formula, case, method, remark, result
reaction Hf(HN(CH3)2)Cp(NH)* → HfCp(NH)* + HN(CH3)2* on Hf/N-terminated HfN(100), -, RPBE//rev-vdW-DF2, -, energy barrier for the surface reaction from the adsorbed initial state 0.23 eV
ferroelectric Pca2_1 HfO₂(111) film sandwiched between Ru(0001) electrodes under short-circuit conditions, "6 cation planes thick, hcp Ru strained to fit the film, abrupt single-domain model, polarization counted from cubic fluorite, with 1/2 F added for each outermost cation at its top interface, polarized toward the top interface", LDA on r2SCAN+rVV10 geometries, not checked against measurements, Ez in the film (+z along the out-of-plane polarization) 0.4 MV/cm
one iridium atom replacing aluminum in the uppermost plane of the aluminum-terminated (001) face of theta-CuAl₂, Ir does not stay on-site when relaxed, rev-vdW-DF2, "run without spin, though it may be magnetic", Ir height above the topmost atoms of the clean surface -0.40 Å; deviation of the iridium atom from the regular lattice position 0.90 Å; closest iridium–aluminum contact distance 2.44 Å; closest iridium–copper contact distance 2.83 Å; net Bader charge of Ir -3.03 e; maximum host-atom displacement 0.88 Å
"SiO₂(101) (α-cristobalite, 4.9 single silanols/nm²)", "band of the umbrella of CH3 bonded to Si (3 modes per cell) at the reacting site before the step O-SiMe3* + InMe3 → O-InMe2* + SiMe4 (earlier: SiMe3(NMe2) binds at O-H and loses NMe2 as HNMe2), cell covering 1.6 square nanometres", r2SCAN+rVV10, such values missed their lab check in r2SCAN+rVV10, minimum harmonic wavenumber among the band's modes 1268 cm⁻¹; highest harmonic frequency in the band 1279 cm⁻¹